Compound & Space group & System & Theory & Remark & Result \\
\hline
the gas-phase dissociative ionization e⁻ + PtCl2 → PtCl + Cl⁺ + 2 e⁻ & - & - & CCSD(T)//ωB97X-D3(BJ) & not checked against measurements & thermodynamic energy threshold E$_{thr}$ at 0 K 16.46 eV \\
Mo(110) (clean surface) & - & reaction [S]* + Mo(CO)6 → [S]Mo(CO)5* + CO at a full inhibitor layer of hexanethiol (bound by HexSH → C6H13* + S* + ½ H2; 2.6 per nm²), in-plane cell area 1.54 nm² & rev-vdW-DF2//r²SCAN+rVV10 & not checked against measurements; an unconfirmed saddle & ΔE$_{TS}$ (vs. separated reactants) 0.55 eV; energy barrier with respect to the adsorbed state 1.05 eV \\
H-terminated Si$_{0.5}$Ge$_{0.5}$(100)-(2×1) with one H per dimer atom & - & etch step (*Ge)(*GeH)(*Si)SiF + HF(g) → (*Ge)(*GeH)SiF2 + *SiH (HF breaking the Si-Si back bond), initial coordination shell of Si: F at 1.61 Å, Si at 2.36 Å, two Ge at 2.40 and 2.46 Å, rupture of the 2.36 Å bond, supercell area 1.22 nm² & HSE06-D3(BJ)//r²SCAN+rVV10 with a ωB97M-V cluster correction & r2SCAN+rVV10 missed its lab check on barriers; one random arrangement of the alloy & reaction barrier measured from the adsorbed initial state 1.80 eV; transition state energy E$_{TS}$ referenced to the free reactants 1.45 eV; reverse barrier height 2.43 eV \\
clean Si-Co-Si trilayer-terminated CoSi$_2$(111) with adsorbed N$_2$O & - & not dissociated, surface concentration 0.91E14 cm-2 & r²SCAN+rVV10 & at best metastable, as a reacted form is lower in r2SCAN+rVV10 & energy cost of deforming the surface to its adsorbed geometry 0.16 eV; adsorbate preparation energy 3.91 eV; adsorbate-surface interaction energy E$_{int}$ at the adsorbed geometry -5.65 eV; nonlocal dispersion contribution to the adsorption energy -0.23 eV; zero-point energy change upon adsorption (ΔZPE) 0.01 eV; highest harmonic ν̃ of the adsorbate 1402 cm-1 \\
a-HfO$_2$ (6.7 OH/nm²) & - & inhibitor layer of aniline (bound by aniline + OH* → C6H6N* + H2O), in-plane cell area 1.19 nm² & r²SCAN+rVV10 & this method missed its lab check on layers' densities and losses; one patch of a glass that a learned potential made; the full layer is unfavourable at 200 °C and 100 Pa & reaction energy per added molecule from 3.3 to 4.2 per nm² 0.74 eV; reaction energy per added molecule from 4.2 to 5 per nm² 1.35 eV \\
TiC(001)/P4mm-BaTiO$_3$(001)/TiC(001) capacitor under short-circuit boundary conditions & - & 17 cation planes thick, ending in BaO, rock-salt TiC strained to fit the film, abrupt single-domain model & PBEsol on r²SCAN+rVV10 geometries & the same calculation in r2SCAN+rVV10 missed its lab check; the electrode is strained by up to 8.2%; carriers spilled into the film in r2SCAN+rVV10, so barriers and fields reflect a pinned band edge, not the interface; includes any change in the interface's bonding & Δφ$_{Bn}$ on switching P from pointing toward the electrode to pointing away from it -0.21 eV \\
amorphous In-Ga-Zn oxide (In:Ga:Zn = 1:1:4) & - & O atom (bonded to 1 Ga and 3 Zn; to 1 Ga and 2 Zn without the defect; 3.45 Å from the defect) at interstitial H (charge -1; as a hydroxyl; nearest metals In at 2.4 Å, Zn at 2.5 Å, In at 2.6 Å, Zn at 2.6 Å and Ga at 3.5 Å) & r²SCAN & not checked against measurements; a learned potential made the glass; it may ionize in a larger cell; metals trap two of the electrons, and in HSE06 such forms are almost never as stable as charge +1; without the cell's charged background, about 0.2 eV higher per unit of positive charge; with the core hole its sign may differ & O 1s BE shift (initial state only) vs. mean O BE of the defect-free film -0.11 eV; change in the atom's initial-state O 1s binding energy on introducing the defect 0.00 eV \\
wurtzite beryllium monoxide & - & point defect Sb$_{\mathrm{Be}}$, in the q = +1 charge state & HSE06 & - & on-site IFC of Sb (softest axis) 24.0 eV/Å²; on-site force constant of Sb along the intermediate principal axis 25.8 eV/Å²; Sb self-force constant along the stiffest principal axis 25.8 eV/Å² \\
an adlayer of ScCp on Al/Sc-terminated Al3Sc(111) & - & 2.03 nm² cell & r²SCAN+rVV10//rev-vdW-DF2 & not checked against measurements; the surface itself rearranges; at best metastable in rev-vdW-DF2 & average formation energy per adsorbate with respect to solid Sc, CH$_4$ gas and H$_2$ gas, 4.9 adsorbates/nm² 4.64 eV \\
saddle point for C migration into the Ir(100) surface & - & 1.7 carbon atoms nm⁻², on the path linking the energetically preferred shallow (≤ 2.15 Å) and deeper (2.15–4.3 Å) subsurface positions & rev-vdW-DF2 & the real surface reconstructs, unlike this one & height h of C above the top atoms of the bare surface -2.31 angstrom; shortest C–Ir distance 1.87 angstrom; Bader charge of the carbon atom -0.43 e \\
tantalum(III) nitride & P$\bar{6}$m2, No. 187 & (0001)-oriented surface, WC-type structure, 17.3 Å slab, with a stepped cut in a cell of 2.94 × 5.09 Å, for the Ta atom 1.04 Å below the outermost atom & r²SCAN & r2SCAN probably overstates the clean faces' magnetism & Bader charge 1.57 e; minimum Ta-N distance 2.033 angstrom \\
gallium mononitride & - & B$_{\mathrm{Ga}}$-Li$_{\mathrm{Ga}}$ pair, global-minimum configuration found for each charge state & DD-r²SCAN & not checked against measurements & (−/2−) defect level above the top of the valence band 1.68 eV; pressure coefficient of ε(-1/-2) − E$_V$ -6 meV/GPa; pressure derivative of the (-1/-2) level depth below the conduction-band minimum 43 meV/GPa \\
gaseous MoH(O)2F & - & - & ωB97X-D3(BJ) & - & μ$_{tot}$ 1.45 D \\
a-Al$_2$O$_3$ (7.2 OH/nm²) & - & full inhibitor layer of bis(dimethylamino)dimethylsilane (bound by SiMe2(NMe2)2 + H* → SiC4H12N* + C2H7N), in-plane cell area 1.11 nm², areal density of 1.8 molecules/nm² & optB88-vdW//r²SCAN+rVV10 & r2SCAN+rVV10 missed its lab check on layers' densities and losses; one patch of a glass that a learned potential made; the full layer is bonded otherwise than a lone molecule; the slab has a lower form & average reaction energy per molecule -1.42 eV; ΔE$_{rxn}$ for re-adsorbing the most weakly bound molecule -1.44 eV \\
a free-standing (210) film of 16 cation layers cut from rock salt (Fm-3m) MgO & - & 2×1 cell, with 2 HF taken up on each face per 39 Å² cell & PBEsol on r²SCAN+rVV10 geometries & not checked against measurements; sensitive to the arrangement of H & abs. face-to-face vacuum-level offset 0.00 eV \\
aluminium nitride & - & point defect W$_{\mathrm{i}}$ & r²SCAN with HSE06 band edges & a lower state may be missing; the guest may have taken a host atom's site; spin-orbit coupling matters here, and is left out; less sure for a partly filled d or f shell; an unsure finite-size correction; the host's gap may be too narrow & (5+/4+) defect level above the top of the valence band 0.46 eV; (5+/4+) defect level below the bottom of the conduction band 5.14 eV; (4+/3+) defect level above the top of the valence band 1.17 eV; (4+/3+) defect level below the bottom of the conduction band 4.43 eV \\